Calculated properties

| Formula | Symmetry | Functional | Formation energy referenced to the R3m phases of InGaAsSb and InAlAsSb [meV per atom] |
|---|---|---|---|
| In<sub>2</sub>AlGaAs<sub>2</sub>Sb<sub>2</sub> | Pm, #6 | PBE | 0.777 |